Calculated properties

With DFT-r2SCAN, we obtain for tetragonal Sr3AlO4F in #140 a highest principal lattice thermal conductivity (LTC) at 300 K from an r2SCAN phonon BTE calculation of 1.93 W m-1 K-1, a direction-averaged phonon thermal conductivity of the isotopically pure crystal at 300 K from the Boltzmann transport equation with r2SCAN of 1.88 W m-1 K-1, a τ_4ph⁻¹/τ_tot⁻¹ for heat-carrying modes (r2SCAN-BTE, T = 300 K) of 23.9 %, a MFP below which phonons contribute 50% of κ_lat at 300 K (r²SCAN, BTE) of 2.5 nm, a lattice thermal conductivity along the a axis at 300 K from the Boltzmann transport equation with r2SCAN of 1.93 W m-1 K-1 and a lattice thermal conductivity along the b axis at 300 K (BTE, r2SCAN) of 1.93 W m-1 K-1.

With r2SCAN+rVV10, we obtain for orthorhombic Cd3SeS2 in #43 a highest principal lattice thermal conductivity (LTC) at 300 K from an r2SCAN phonon BTE calculation of 4.43 W m-1 K-1.